Q: What does DFT-r2SCAN give for the (40-1) surface of Li3BaGe2 in C2/m?
A: The surface energy is 0.42 J/m².